DFT results

With PET-OMat-S (machine-learned potential), we obtain for a tantalum-on-tungsten substitution (TaW) in hexagonal Laves phase Be₂W (1 in 12) a substitution energy of 0.26 eV.

Calculations on a scandium-on-hafnium substitution (ScHf) (16-fold site) in HfCr₃ (C2/m, no. 12) (1 in 9) with vdW-DF-C09 (remark: doubtful: it includes the strain energy of another functional's geometry) yield a substitution energy of 0.66 eV.

Calculations on an iron-on-phosphorus substitution (FeP) in chalcopyrite-type CuPN₂ (1 in 8) with PBEsol (remark: doubtful) yield a substitution energy of 1.88 eV.

Calculations on S substituting for Se in α-GeSe (Pnma) (1 in 16) with HSE06 (remark: doubtful: it includes the strain energy of another functional's geometry) yield a substitution energy of -0.04 eV.

Calculations on a sulfur-on-bromine substitution (SBr) in AcHBrI (R3m, no. 160) (1 in 7) with rev-vdW-DF2 yield a substitution energy of 2.64 eV.

Calculations on a bismuth-on-tellurium substitution (BiTe) (site 1 of 2) in Cd₆SSe₃Te₂ (Pm, no. 6) (1 in 8) with MACE-MPA-0 (machine-learned potential) yield a substitution energy of 1.53 eV.

Calculations on Be substituting for Al in Sr2AlNbO6 (Fm-3m) (1 in 4) with PBEsol yield a substitution energy of 4.51 eV.

With OFR2, we obtain for an indium-on-gold substitution (InAu) (site 2 of 3) in Ba₂Au₄Ga₃Sn (C222, no. 21) (1 in 12) (remark: doubtful: it includes the strain energy of another functional's geometry) a substitution energy of 0.35 eV.